According to rev-vdW-DF2, the reaction MoO2Cl2* → MoOCl2* + O* on Mo(321) (remark: this method puts whole depositions too far uphill) has an energy change of the surface reaction, each species adsorbed on its own of -0.39 eV.
At the rev-vdW-DF2//r2SCAN+rVV10 level, the reaction O-H* + MoCp2H2 → O-MoH(C5H5)2* + H2 (MoCp2H2 = bis(cyclopentadienyl)dihydridomolybdenum) on amorphous Al2O3 with 7.2 OH per nm² (1.11 nm² cell) (remark: not checked against measurements; one patch of a glass that a learned potential made; the slab has a lower form) shows an E(separated products) − E(separated reactants) of -0.11 eV.
At the ωB97M-V//r2SCAN+rVV10 level, the reaction O-H* + HfCp(NMe2)3 → O-Hf(NMe2)3* + CpH (first ligand exchange) on low-cristobalite SiO2(101) with 4.9 single silanol groups per square nanometre (1.63 nm² cell) (remark: not checked against measurements; other bonds change too) shows an E(separated products) − E(separated reactants) of -2.13 eV and an energy of the adsorbed products relative to the separated reactants, before desorption of -1.43 eV.
At the r2SCAN+rVV10//rev-vdW-DF2 level, the reaction C6H6* + O* → cyclo[CCHCHCHCHCH]* + OH* on Ru(0001) (remark: not checked against measurements) shows an energy change of the surface reaction, each species adsorbed on its own of 1.07 eV.